Within PBE+D3(BJ), Hf₂ZrSe₆ (space group No. 162) (at 3 GPa) is found to have a change in volume of -6.707 %.
Within DFT-PBE, Al2PBr (space group R-3m) (at 0.5 GPa) is found to have a change in volume of -1.033 %.